DFT results

PBEsol ΔSCF on r²SCAN+rVV10 geometries run on Ir(111)-(2×2) with 0.25 ML of O in fcc sites, surface Ir atom (bonded to 9 Ir, and to O of the adsorbate; 1.2 Å below the adsorbate-free surface's top heavy atom) beside intact adsorbed iPrOH, coverage 0.98 per nm² finished: core-level Ir 4f7/2 binding energy (from the Fermi level, calibrated to one measured line) = 60.50 eV, core-level Ir 4f7/2 binding-energy shift (relative to the substrate's own line) = -0.30 eV